Calculated properties

[DFT (PBEsol)] La2NiGa10 (No. 139), +3% equibiaxial strain in (100): density of states within about 0.4 eV of the Fermi energy = 0.295 states/eV per atom, direction-averaged in-plane stress σip (positive for tension) = 3.577 GPa
[WC] La4Y4SnGe3O2 (No. 38): density of states within about 0.4 eV of the Fermi energy = 0.777 states/eV per atom